{"formula": "monoclinic Mo4Se3S5", "sg": "Cm, no. 8", "case": "-3.6% biaxial strain in the (100) plane", "xc": "LDA", "remark": "doubtful", "electron band mass [m_0]": 0.48}
{"formula": "orthorhombic Ag5NiSn2", "sg": "Pmmn, no. 59", "xc": "PBE", "calculated Eg [eV]": 0.00}
{"formula": "HfZrTi2O8", "sg": "P422", "xc": "MACE-MPA-0 (machine-learned potential)", "volume [Å³ per atom]": 10.8}
{"formula": "Ba4Nb2O9", "sg": "P-3m1", "xc": "r2SCAN", "calculated direct band gap [eV]": 3.521}
{"formula": "TiAl", "sg": "Pnma", "xc": "PBEsol", "theoretical density [g/cm3]": 3.924, "mean nearest-neighbour distance [angstrom]": 2.711, "a [angstrom]": 5.205, "cell parameter along the b axis [angstrom]": 4.482, "lattice parameter c [angstrom]": 5.430, "⟨d⟩ from the Al site to its 2 NNs [angstrom]": 2.714, "lab value": "TiAl (P4/mmm): density 3.76 g/cm³"}
{"formula": "trigonal CdZnS2", "sg": "P3m1, no. 156", "xc": "PBE", "volume [Å³ per atom]": 23.0}
{"formula": "Y3Ni2Si3", "sg": "Cmcm", "xc": "PBE", "a [angstrom]": 4.144, "cell parameter along the b axis [angstrom]": 10.16, "lattice parameter c [angstrom]": 13.87}
{"formula": "ZrNb2Mo3Co7", "sg": "R3m", "xc": "r2SCAN", "remark": "doubtful", "volume [Å³ per atom]": 13.7}
{"formula": "ZrSnCl6", "sg": "P-31m", "xc": "rev-vdW-DF2", "electron band mass [m_0]": 2.26}
{"formula": "GeC5", "sg": "P3m1", "xc": "GFN1-xTB (tight binding)", "calculated direct band gap [eV]": 1.693}
{"formula": "orthorhombic Os2Al3C", "sg": "Pmn2_1, no. 31", "case": "at 8 GPa", "xc": "PBE", "theoretical density [g/cm3]": 9.462, "mean nearest-neighbour distance [angstrom]": 2.225, "⟨d⟩ from the Al site to its 3 NNs [angstrom]": 2.345}
{"formula": "AuPbAlAs2", "sg": "Pmmm", "xc": "PBE+D3(BJ)", "volume [Å³ per atom]": 27.5}